Simulation summary

aqueous [In(C6H4O2)(OH)(H2O)3] complex, octahedral, singlet, ligand bound by 2 phenolic O; ligand, in any protonation state: catecholate by ωB97M-V/SMD//B3LYP-D4 with no outer waters -> lowest Wiberg bond order from In to the ligand's phenolic O 0.43, highest Wiberg bond order from In to the ligand's phenolic O 0.44, In–OH Wiberg bond index 0.58, lowest In–OH2 Wiberg bond index 0.23, largest In–O(water) Wiberg bond index 0.24